formula; space group; method; energy relative to the composition-weighted average of AgInO2 and AuInO2 in their R-3m forms [meV atom⁻¹]
Ag3AuIn4O8; R-3m; HSE06; -10.78